DFT results

Within r2SCAN meta-GGA, an O atom (neighbours Ga at 1.88 Å (which has 4 O), In at 2.07 Å (5 O), In at 2.12 Å (5 O); 2.76 Å from the defect) at an O vacancy with one H 4.1 Å away (charge +1; as H on metal; the missing O was bonded to 2 Ga and 1 Zn; the metals nearest to the vacant site are Zn at 2.0 Å, Ga at 2.5 Å, Ga at 3.3 Å, In at 3.6 Å and In at 3.7 Å) in low-density a-InGaZnO₄ (ρ = 4.75 g/cm³) (remark: not checked against measurements; a learned potential made the glass; includes a lasting rearrangement of the glass; without the cell's charged background, about 0.2 eV higher per unit of positive charge; with the core hole its sign may differ) is found to have an initial-state contribution to the O 1s binding energy shift from the average over O atoms in the defect-free film of 0.22 eV and an O 1s binding energy shift without final-state effects, relative to the same atom in the absence of the defect of -0.56 eV.
Within r2SCAN meta-GGA, an O atom (bonded to 3 Ga; 2.82 Å from the defect) at an O vacancy holding one H (charge +1; as H on metal; the missing O was bonded to 3 Ga; nearest metals Ga at 1.9 Å, Ga at 2.2 Å, Ga at 2.2 Å, Ga at 3.2 Å and Ga at 3.4 Å) in amorphous Ga₂O₃ (remark: not checked against measurements; a learned potential made the glass; without the cell's charged background, about 0.2 eV higher per unit of positive charge; with the core hole its sign may differ) is found to have an initial-state contribution to the O 1s binding energy shift from the average over O atoms in the defect-free film of 0.61 eV and an O 1s binding energy shift without final-state effects, relative to the same atom in the absence of the defect of 0.40 eV.
Within r2SCAN meta-GGA, an O atom (bonded to 3 In and 2 Zn; 2.94 Å from the defect) at interstitial H (charge -1; as H on metal; nearest metals Zn at 1.7 Å, In at 1.9 Å, In at 3.1 Å, Zn at 3.2 Å and In at 3.2 Å) in amorphous 4:1:1 indium-gallium-zinc oxide (remark: not checked against measurements; a learned potential made the glass; usually not the lowest form at this charge; without the cell's charged background, about 0.2 eV higher per unit of positive charge; with the core hole its sign may differ) is found to have an initial-state contribution to the O 1s binding energy shift from the average over O atoms in the defect-free film of -0.37 eV and an O 1s binding energy shift without final-state effects, relative to the same atom in the absence of the defect of 0.10 eV.
An O atom (neighbours Zn at 1.98 Å (which has 5 O), In at 2.01 Å (4 O), In at 2.04 Å (4 O); 3.12 Å from the defect) at an O vacancy holding one H (charge +1; as H on metal; the missing O was bonded to 2 In and 1 Ga; nearest metals Ga at 1.8 Å, In at 2.5 Å, In at 2.5 Å, Zn at 3.2 Å and In at 3.6 Å) in amorphous In-Ga-Zn oxide (In:Ga:Zn = 5:1:6) was studied in r2SCAN meta-GGA (remark: not checked against measurements; a learned potential made the glass; without the cell's charged background, about 0.2 eV higher per unit of positive charge; with the core hole its sign may differ), where its initial-state contribution to the O 1s binding energy shift from the average over O atoms in the defect-free film equals 0.73 eV and its O 1s binding energy shift without final-state effects, relative to the same atom in the absence of the defect equals 0.34 eV.
An O atom (bonded to 2 In and 2 Ga; 2.67 Å from the defect) at an O vacancy (charge 0; the missing O was bonded to 2 In and 1 Ga; nearest metals Ga at 1.6 Å, In at 2.0 Å, In at 2.6 Å, In at 3.1 Å and In at 3.4 Å) in amorphous In-Ga oxide (In:Ga = 2:1) was studied in r2SCAN meta-GGA (remark: not checked against measurements; a learned potential made the glass; with the core hole its sign may differ), where its initial-state contribution to the O 1s binding energy shift from the average over O atoms in the defect-free film equals 0.52 eV and its O 1s binding energy shift without final-state effects, relative to the same atom in the absence of the defect equals 0.00 eV.
Within r2SCAN meta-GGA, an O atom (bonded to 3 Ga; 3.29 Å from the defect) at an O vacancy holding two H (charge +2; as one H on metal and a hydroxyl; the missing O was bonded to 2 Ga and 2 Zn; nearest metals Ga at 1.9 Å, Zn at 1.9 Å, Ga at 2.4 Å, Zn at 2.5 Å and Zn at 3.3 Å) in amorphous gallium-zinc oxide (2:1 Ga:Zn) (remark: not checked against measurements; a learned potential made the glass; without the cell's charged background, about 0.2 eV higher per unit of positive charge; with the core hole its sign may differ) is found to have an initial-state contribution to the O 1s binding energy shift from the average over O atoms in the defect-free film of 0.80 eV and an O 1s binding energy shift without final-state effects, relative to the same atom in the absence of the defect of -0.05 eV.
An O atom (bonded to 3 Ga and 1 Zn; 2.39 Å from the defect) at an O vacancy holding two H (charge +2; as one H on metal and a hydroxyl; the missing O was bonded to 1 In, 1 Ga and 2 Zn; nearest metals Zn at 1.9 Å, Zn at 2.0 Å, Ga at 2.2 Å, In at 2.4 Å and Ga at 3.5 Å) in amorphous 1:4:1 indium-gallium-zinc oxide was studied in r2SCAN meta-GGA (remark: not checked against measurements; a learned potential made the glass; the structure isn't a minimum in HSE06; without the cell's charged background, about 0.2 eV higher per unit of positive charge; with the core hole its sign may differ), where its initial-state contribution to the O 1s binding energy shift from the average over O atoms in the defect-free film equals 0.85 eV and its O 1s binding energy shift without final-state effects, relative to the same atom in the absence of the defect equals 0.45 eV.
Within r2SCAN meta-GGA, an O atom (bonded to 3 In and 1 Zn; 2.63 Å from the defect) at an O vacancy holding one H (charge +1; as H on metal; the missing O was bonded to 4 In and 1 Zn; nearest metals Zn at 2.1 Å, In at 2.3 Å, In at 2.3 Å, In at 2.5 Å and In at 2.7 Å) in amorphous indium-zinc oxide (2:1 In:Zn) (remark: not checked against measurements; a learned potential made the glass; without the cell's charged background, about 0.2 eV higher per unit of positive charge; with the core hole its sign may differ) is found to have an initial-state contribution to the O 1s binding energy shift from the average over O atoms in the defect-free film of 0.47 eV and an O 1s binding energy shift without final-state effects, relative to the same atom in the absence of the defect of 0.29 eV.
An O atom (bonded to 2 Ga and 2 Zn; 3.06 Å from the defect) at an O vacancy holding two H (charge 0; as two H on metals; the missing O was bonded to 2 Ga and 1 Zn; nearest metals Ga at 1.8 Å, Zn at 2.0 Å, Zn at 3.0 Å, Zn at 3.1 Å and Ga at 3.2 Å) in amorphous gallium-zinc oxide (1:1 Ga:Zn) was studied in r2SCAN meta-GGA (remark: not checked against measurements; a learned potential made the glass; includes a lasting rearrangement of the glass; with the core hole its sign may differ), where its initial-state contribution to the O 1s binding energy shift from the average over O atoms in the defect-free film equals 1.01 eV and its O 1s binding energy shift without final-state effects, relative to the same atom in the absence of the defect equals -0.05 eV.
An O atom (bonded to 2 Ga and 1 Zn; 3.29 Å from the defect) at an O vacancy (charge 0; the missing O was bonded to 1 In, 1 Ga and 2 Zn; nearest metals Ga at 1.6 Å, In at 1.6 Å, Zn at 2.7 Å, Zn at 2.9 Å and Ga at 3.1 Å) in amorphous 1:1:2 indium-gallium-zinc oxide was studied in r2SCAN meta-GGA (remark: not checked against measurements; a learned potential made the glass; with the core hole its sign may differ), where its initial-state contribution to the O 1s binding energy shift from the average over O atoms in the defect-free film equals -0.15 eV and its O 1s binding energy shift without final-state effects, relative to the same atom in the absence of the defect equals -0.21 eV.
Within r2SCAN meta-GGA, an O atom (bonded to 2 Ga and 1 Zn; 3.17 Å from the defect) at an O vacancy (charge 0; the missing O was bonded to 2 Ga and 1 Zn; nearest metals Ga at 1.3 Å, Zn at 1.8 Å, Ga at 2.4 Å, Ga at 2.9 Å and Zn at 3.5 Å) in amorphous Ga-Zn oxide (Ga:Zn = 5:1) (remark: not checked against measurements; a learned potential made the glass; with the core hole its sign may differ) is found to have an initial-state contribution to the O 1s binding energy shift from the average over O atoms in the defect-free film of -0.31 eV and an O 1s binding energy shift without final-state effects, relative to the same atom in the absence of the defect of 0.09 eV.
Within r2SCAN meta-GGA, an O atom (bonded to 1 In and 3 Zn; 3.69 Å from the defect) at interstitial H (charge +1; as a hydroxyl; nearest metals Zn at 2.2 Å, Zn at 2.5 Å, In at 2.6 Å, In at 2.6 Å and In at 2.8 Å) in amorphous indium-zinc oxide (1:2 In:Zn) (remark: not checked against measurements; a learned potential made the glass; without the cell's charged background, about 0.2 eV higher per unit of positive charge; with the core hole its sign may differ) is found to have an initial-state contribution to the O 1s binding energy shift from the average over O atoms in the defect-free film of 0.11 eV and an O 1s binding energy shift without final-state effects, relative to the same atom in the absence of the defect of 0.13 eV.
An O atom (bonded to 2 In and 2 Ga; to 1 In and 2 Ga without the defect; 3.08 Å from the defect) at an O vacancy (charge +2; the missing O was bonded to 3 In; nearest metals In at 2.7 Å, In at 2.7 Å, Ga at 2.8 Å, In at 2.9 Å and In at 3.2 Å) in amorphous indium-gallium oxide (1:1 In:Ga) was studied in r2SCAN meta-GGA (remark: not checked against measurements; a learned potential made the glass; without the cell's charged background, about 0.2 eV higher per unit of positive charge; with the core hole its sign may differ), where its initial-state contribution to the O 1s binding energy shift from the average over O atoms in the defect-free film equals 0.68 eV and its O 1s binding energy shift without final-state effects, relative to the same atom in the absence of the defect equals 0.24 eV.
An O atom (bonded to 1 In and 2 Ga; to 2 Ga and 1 Zn without the defect; 3.03 Å from the defect) at interstitial H (charge +1; as a hydroxyl; nearest metals Ga at 2.5 Å, Zn at 2.5 Å, Zn at 2.6 Å, In at 2.8 Å and Ga at 3.0 Å) in amorphous 1:2:1 indium-gallium-zinc oxide was studied in r2SCAN meta-GGA (remark: not checked against measurements; a learned potential made the glass; without the cell's charged background, about 0.2 eV higher per unit of positive charge; with the core hole its sign may differ), where its initial-state contribution to the O 1s binding energy shift from the average over O atoms in the defect-free film equals 0.17 eV and its O 1s binding energy shift without final-state effects, relative to the same atom in the absence of the defect equals -0.31 eV.
Within r2SCAN meta-GGA, an O atom (bonded to 1 In and 2 Ga; 3.85 Å from the defect) at interstitial H (charge +1; as a hydroxyl; nearest metals Zn at 2.4 Å, In at 2.7 Å, In at 2.7 Å, In at 2.8 Å and Zn at 2.9 Å) in amorphous In-Ga-Zn oxide (In:Ga:Zn = 2:1:2) (remark: not checked against measurements; a learned potential made the glass; without the cell's charged background, about 0.2 eV higher per unit of positive charge; with the core hole its sign may differ) is found to have an initial-state contribution to the O 1s binding energy shift from the average over O atoms in the defect-free film of 0.06 eV and an O 1s binding energy shift without final-state effects, relative to the same atom in the absence of the defect of -0.06 eV.
Within r2SCAN meta-GGA, an O atom (bonded to 3 Ga; 3.74 Å from the defect) at an O vacancy with one H 2.8 Å away (charge -1; as H on metal; the missing O was bonded to 3 Ga; the metals nearest to the vacant site are Ga at 1.5 Å, Ga at 1.7 Å, Ga at 2.2 Å, Ga at 3.2 Å and Ga at 3.3 Å) in amorphous In-Ga oxide (In:Ga = 1:5) (remark: not checked against measurements; a learned potential made the glass; metals trap two of the electrons, and in HSE06 such forms are almost never as stable as charge +1; without the cell's charged background, about 0.2 eV higher per unit of positive charge; with the core hole its sign may differ) is found to have an initial-state contribution to the O 1s binding energy shift from the average over O atoms in the defect-free film of 0.12 eV and an O 1s binding energy shift without final-state effects, relative to the same atom in the absence of the defect of 0.33 eV.
Within r2SCAN meta-GGA, an O atom (bonded to 3 Ga; 2.50 Å from the defect) at an O vacancy holding one H (charge +1; as H on metal; the missing O was bonded to 2 Ga and 1 Zn; nearest metals Ga at 1.7 Å, Zn at 2.2 Å, Ga at 2.2 Å, Zn at 2.8 Å and Ga at 3.2 Å) in amorphous 2:3:1 indium-gallium-zinc oxide (remark: not checked against measurements; a learned potential made the glass; includes a lasting rearrangement of the glass; without the cell's charged background, about 0.2 eV higher per unit of positive charge; with the core hole its sign may differ) is found to have an initial-state contribution to the O 1s binding energy shift from the average over O atoms in the defect-free film of 1.05 eV and an O 1s binding energy shift without final-state effects, relative to the same atom in the absence of the defect of 0.31 eV.
Within r2SCAN meta-GGA, an O atom (bonded to 3 In; 3.59 Å from the defect) at interstitial H (charge +1; as a hydroxyl; nearest metals Zn at 2.5 Å, Zn at 2.5 Å, In at 2.7 Å, In at 2.7 Å and In at 2.8 Å) in amorphous indium-zinc oxide (5:1 In:Zn) (remark: not checked against measurements; a learned potential made the glass; without the cell's charged background, about 0.2 eV higher per unit of positive charge; with the core hole its sign may differ) is found to have an initial-state contribution to the O 1s binding energy shift from the average over O atoms in the defect-free film of -0.62 eV and an O 1s binding energy shift without final-state effects, relative to the same atom in the absence of the defect of -0.09 eV.
Within r2SCAN meta-GGA, an O atom (bonded to 2 In, 1 Ga and 1 Zn; 3.25 Å from the defect) at interstitial H (charge -1; as a hydroxyl; nearest metals Ga at 2.3 Å, Ga at 2.6 Å, Zn at 2.6 Å, Ga at 2.7 Å and In at 2.9 Å) in amorphous In-Ga-Zn oxide (In:Ga:Zn = 3:2:1) (remark: not checked against measurements; a learned potential made the glass; it may ionize in a larger cell; metals trap two of the electrons, and in HSE06 such forms are almost never as stable as charge +1; without the cell's charged background, about 0.2 eV higher per unit of positive charge; with the core hole its sign may differ) is found to have an initial-state contribution to the O 1s binding energy shift from the average over O atoms in the defect-free film of 0.12 eV and an O 1s binding energy shift without final-state effects, relative to the same atom in the absence of the defect of -0.56 eV.
Within r2SCAN meta-GGA, an O atom (bonded to 3 In and 1 Ga; 3.99 Å from the defect) at an O vacancy with one H 2.1 Å away (charge -1; as H on metal; the missing O was bonded to 3 In and 1 Zn; the metals nearest to the vacant site are In at 1.6 Å, In at 1.8 Å, Zn at 2.4 Å, In at 2.8 Å and In at 3.5 Å) in amorphous In-Ga-Zn oxide (In:Ga:Zn = 10:1:1) (remark: not checked against measurements; a learned potential made the glass; it may ionize in a larger cell; metals trap two of the electrons, and in HSE06 such forms are almost never as stable as charge +1; without the cell's charged background, about 0.2 eV higher per unit of positive charge; with the core hole its sign may differ) is found to have an initial-state contribution to the O 1s binding energy shift from the average over O atoms in the defect-free film of 0.21 eV and an O 1s binding energy shift without final-state effects, relative to the same atom in the absence of the defect of 0.04 eV.
Within r2SCAN meta-GGA, an O atom (bonded to 3 In; 3.81 Å from the defect) at an O vacancy holding one H (charge +1; as H on metal; the missing O was bonded to 4 In; nearest metals In at 2.1 Å, In at 2.2 Å, In at 2.6 Å, In at 2.6 Å and In at 3.7 Å) in amorphous 3:1:1 indium-gallium-zinc oxide (remark: not checked against measurements; a learned potential made the glass; without the cell's charged background, about 0.2 eV higher per unit of positive charge; with the core hole its sign may differ) is found to have an initial-state contribution to the O 1s binding energy shift from the average over O atoms in the defect-free film of 0.04 eV and an O 1s binding energy shift without final-state effects, relative to the same atom in the absence of the defect of 0.10 eV.
Within r2SCAN meta-GGA, an O atom (bonded to 1 In, 1 Ga and 2 Zn; 3.19 Å from the defect) at an O vacancy holding one H (charge +1; as H on metal; the missing O was bonded to 2 In, 1 Ga and 1 Zn; nearest metals Ga at 1.7 Å, In at 2.2 Å, In at 2.5 Å, Zn at 2.5 Å and Ga at 3.2 Å) in amorphous 2:1:3 indium-gallium-zinc oxide (remark: not checked against measurements; a learned potential made the glass; without the cell's charged background, about 0.2 eV higher per unit of positive charge; with the core hole its sign may differ) is found to have an initial-state contribution to the O 1s binding energy shift from the average over O atoms in the defect-free film of 0.28 eV and an O 1s binding energy shift without final-state effects, relative to the same atom in the absence of the defect of 0.11 eV.
Within r2SCAN meta-GGA, an O atom (bonded to 4 Zn; 2.92 Å from the defect) at an O vacancy holding two H (charge +2; as one H on metal and a hydroxyl; the missing O was bonded to 4 Zn; nearest metals Zn at 1.9 Å, Zn at 1.9 Å, Zn at 2.3 Å, Zn at 2.9 Å and Zn at 3.1 Å) in amorphous gallium-zinc oxide (1:5 Ga:Zn) (remark: not checked against measurements; a learned potential made the glass; without the cell's charged background, about 0.2 eV higher per unit of positive charge; with the core hole its sign may differ) is found to have an initial-state contribution to the O 1s binding energy shift from the average over O atoms in the defect-free film of 0.18 eV and an O 1s binding energy shift without final-state effects, relative to the same atom in the absence of the defect of 0.15 eV.
An O atom (bonded to 1 In and 3 Zn; 3.88 Å from the defect) at interstitial H (charge -1; as a hydroxyl; nearest metals Zn at 2.6 Å, Zn at 2.6 Å, In at 2.7 Å, In at 2.7 Å and Zn at 3.0 Å) in amorphous indium-zinc oxide (1:1 In:Zn) was studied in r2SCAN meta-GGA (remark: not checked against measurements; a learned potential made the glass; it may ionize in a larger cell; metals trap two of the electrons, and in HSE06 such forms are almost never as stable as charge +1; includes a lasting rearrangement of the glass; without the cell's charged background, about 0.2 eV higher per unit of positive charge; with the core hole its sign may differ), where its initial-state contribution to the O 1s binding energy shift from the average over O atoms in the defect-free film equals -0.21 eV and its O 1s binding energy shift without final-state effects, relative to the same atom in the absence of the defect equals 0.02 eV.